First-principles data

Formula & Symmetry & System & Functional & Remark & Result \\
\hline
AlN(0001), with three F for every four top Al atoms & - & surface Al atom (bonded to 3 N and F; 1.8 Å below the adsorbate-free surface's top heavy atom) beside intact adsorbed AlMe2Cl, coverage 1.00 per nm² & r²SCAN ΔSCF on r²SCAN+rVV10 geometries & its lab check passed, but had no case like this; the slab has an unscreened polarization field; the slab's own field lowers the top's lines by roughly 0.55 eV against the substrate's; at best metastable, as a reacted form is lower; a bond of the surface opens & binding energy offset of the aluminum 2p3/2 photoemission peak from the substrate's own peak 0.88 eV; initial-state contribution to the Al 2p3/2 core-level shift relative to the substrate peak 0.60 eV \\
ZnSe & F-43m & Fe on Zn's site at the Se core of the 30° Shockley partial, Burgers vector 1/6⟨112⟩, line along ⟨110⟩, glide plane (111), lowest core structure found, one defect per 16.0 Å of line & DFT-r2SCAN & - & d$_{min}$(Fe–X) in bulk, X = any neighboring atom, charge state 0 2.46 Å; Löwdin charge of Fe in the bulk, charge state 0 1.00 e; local magnetic moment of Fe in the bulk host, charge state 0 (Hirshfeld partitioning) 3.48 μ_B; ΔV$_{rel}$ (bulk, q = 0) 0.8 Å3 \\
cobalt interstitial in amorphous GeO$_{2}$ & - & total charge +2, E$_{F}$ halfway between the band edges, sample mean over cells with the metal at each cell's lowest-energy site & DFT-r2SCAN & not checked against measurements; a learned potential made the glass & solution energy relative to bulk Co 0.18 eV; solution energy relative to an isolated Co atom -4.45 eV \\
RuAl & Pm$\bar{3}$m & vacancy-mediated migration of Zr, substitutional on the Al site, paired with V_Al & DFT-r2SCAN & not checked against measurements; a structure wasn't relaxed in its final electronic state; an upper bound; activation energies built on it missed their lab check & activation energy for migration in three dimensions 3.42 eV; highest transition-state energy among the impurity hops, referenced to the ground-state impurity–vacancy complex 3.28 eV \\
c-BN & - & C$_\text{B}$–V$_\text{B}$ pair, charge +1, spin 3/2, about Cs symmetry, nucleus: B with 4 N at 1.53 to 1.57 Å, 3.08 Å from the atom with the most spin, mean of 2 alike & DFT-HSE06 & - & Voronoi spin population of the atom -0.006 electrons; atomic s spin population ρ$_{s}$ (PAW sphere) -0.004 electrons; p-projected spin magnetization within the atom's PAW sphere -0.011 electrons \\
hydroxylated anatase TiO$_{2}$(001) surface (4.7 terminal OH/nm²) & - & surface Ti atom (bonded to 5 O, and to O of the adsorbate; 1.6 Å below the adsorbate-free surface's top heavy atom; one of 2 alike) beside reacted MeSO3H (split into CH3O3S (on Ti) and H (on O)), adsorbed at a surface density of 0.78 × 10¹⁴ per cm² & HSE06 ΔSCF on r²SCAN+rVV10 geometries & its lab check passed, but had no case like this; the real surface's full reconstruction is left out; other products may be lower; less sure for a transition metal in a compound & binding energy offset of the titanium 2p3/2 photoemission peak from the substrate's own peak 0.06 eV \\
In on P's site near the interface of pseudomorphic In0.5Ga0.5As on InP(001) & - & 8.1 Å into the InP from interface 1, at a site bonded to 4 In & DFT-r2SCAN & one site in one model; shallow levels aren't counted & stable charge state across the In$_{0.5}$Ga$_{0.5}$As band gap 0.00 e \\
a-SiC:H with 42 at.% H (modeled as Si$_{40}$C$_{44}$H$_{60}$) & - & one CH4 molecule, at one cell's bottleneck, in a ring of 9 Si and 9 C atoms, centred 1.29 Å from the nearest atom of the undisturbed glass, closest contact H to H 1.69 Å & r²SCAN+rVV10 & the glass is a bond-switching model & jump distance 6.3 Å; largest net host-atom displacement for the hop across the barrier 0.4 Å; single-hop migration barrier from the shallower site (coarser settings) 1.96 eV; ΔE‡ for that one hop from the deeper to the shallower site (coarser settings) 2.56 eV \\